Computed values

RPBE ΔSCF on r²SCAN+rVV10 geometries predicts that a surface Ru atom (bonded to 9 Ru, and to Si of the adsorbate; level with the adsorbate-free surface's top heavy atom; one of 2 alike) beside intact adsorbed SiH2 on Ru(0001) (clean surface) (areal coverage of 0.99 per square nanometer) (remark: its lab check passed, but had no case like this; partly dissociated, with a bond stretched by over 18%; at best metastable, as a reacted form is lower) has a Ru 3d5/2 core-electron binding energy (CEBE) from E_F on a scale anchored to one measured line of 279.60 eV and a Ru 3d5/2 binding energy shift relative to the substrate peak of -0.39 eV.

RPBE ΔSCF on r²SCAN+rVV10 geometries gives a surface Ru atom (bonded to H, 6 Al and 4 Ru, and to Si of the adsorbate; 0.1 Å above the adsorbate-free surface's top heavy atom; one of 2 alike) beside reacted SiH2Cl2 (split into ClSi (on Ru), 2 × H (on Ru) and Cl (on Al and Ru)) on bare RuAl(110) surface (areal coverage of 1.00 per square nanometer) (remark: its lab check passed, but had no case like this; its calibration, in a metal, may not carry over; other products may be lower) a Ru 3d5/2 core-electron binding energy (CEBE) from E_F on a scale anchored to one measured line of 279.04 eV.